Calculated properties

| formula | space group | functional | result |
|---|---|---|---|
| rhombohedral CaMnO3 | R-3 | r²SCAN+U | separation of the two highest valence bands in the VBM spin channel 0.23 eV |
| tetragonal Li2AcPuF8 | I-4 | r2SCAN meta-GGA | separation of the two highest valence bands in the VBM spin channel 0.32 eV |
| double perovskite Nd2MgIrO6 | - | r2SCAN meta-GGA | separation of the two highest valence bands in the VBM spin channel 0.00 eV |
| RbKF3 | Imma | r2SCAN meta-GGA | separation of the two highest valence bands in the VBM spin channel 0.12 eV; energy offset to the valence-band maximum of the other spin channel 0.00 eV |
| Tl2Ag2MnO6 | C2/m | r2SCAN meta-GGA | separation of the two highest valence bands in the VBM spin channel 0.08 eV |
| SrCu2(BO3)2 | I-42m | r2SCAN meta-GGA | separation of the two highest valence bands in the VBM spin channel 0.13 eV |
| cubic spinel CaFe2O4 | - | r²SCAN+U | separation of the two highest valence bands in the VBM spin channel 0.00 eV |
| orthorhombic MnPa2S6 | Pnnm | r²SCAN+rVV10 | separation of the two highest valence bands in the VBM spin channel 0.25 eV |
| rhombohedral Cs2CoU3O12 | R-3m | r²SCAN+U | separation of the two highest valence bands in the VBM spin channel 0.02 eV |
| monoclinic K2Cu3RuF12 | C2 | r2SCAN meta-GGA | separation of the two highest valence bands in the VBM spin channel 0.58 eV |
| hexagonal Ba5Ru2O9Br2 | P63/mmc | r2SCAN meta-GGA | separation of the two highest valence bands in the VBM spin channel 0.00 eV |
| triclinic Rb4Fe2S5 | P-1 | r²SCAN+rVV10 | separation of the two highest valence bands in the VBM spin channel 0.10 eV |
| hexagonal EuMnOS | P63mc | r2SCAN meta-GGA | separation of the two highest valence bands in the VBM spin channel 0.00 eV |
| SrIrTeO6 | P312 | r2SCAN meta-GGA | separation of the two highest valence bands in the VBM spin channel 0.19 eV |
| orthorhombic Rb2CuNiO4 | Fdd2 | r²SCAN+U | separation of the two highest valence bands in the VBM spin channel 0.00 eV |
| orthorhombic Gd3MoO7 | P212121 | r²SCAN+U | separation of the two highest valence bands in the VBM spin channel 0.00 eV |
| cubic Cs2PbNiCl6 | Fm-3m | r²SCAN+U+rVV10 | separation of the two highest valence bands in the VBM spin channel 0.37 eV |
| tetragonal BiCrWO6 | P42nm | r²SCAN+U | separation of the two highest valence bands in the VBM spin channel 0.00 eV |
| trigonal LiBaCeCl6 | P-31c | r²SCAN+U | separation of the two highest valence bands in the VBM spin channel 0.00 eV; energy offset to the valence-band maximum of the other spin channel 2.19 eV |
| orthorhombic Tl2MnBr3Cl | Immm | r²SCAN+U+rVV10 | separation of the two highest valence bands in the VBM spin channel 0.14 eV |
| monoclinic Ag3ZnF8 | Cm | r2SCAN meta-GGA | separation of the two highest valence bands in the VBM spin channel 0.10 eV |
| rhombohedral NiCo3Cr8S16 | R3m | r2SCAN meta-GGA | separation of the two highest valence bands in the VBM spin channel 0.00 eV |
| double perovskite Ba2LuRuO6 | - | r2SCAN meta-GGA | separation of the two highest valence bands in the VBM spin channel 0.23 eV |
| GdErO2Se | P3m1 | r2SCAN meta-GGA | separation of the two highest valence bands in the VBM spin channel 0.00 eV |